Simulation summary

With ωB97X-D3(BJ), we obtain for the product complex of the gas-phase protolysis Ir(CH2CHCHCH2)Cp + CH3OH → Ir(CH2CHCHCH2)(CH3O) + CpH (singlet) an Ir–C separation for the bond that undergoes scission in the reaction of 2.19 Å, a Mayer bond order of the Ir–C bond broken in the reaction of 1.16, a H–O separation for the bond that undergoes scission in the reaction of 4.84 Å, a Mayer bond order of the H–O bond broken in the reaction of 0.00, a distance between the Ir and O atoms that become bonded in the reaction of 1.94 Å and an Ir-O Mayer bond order (bond formed by the reaction) of 0.80.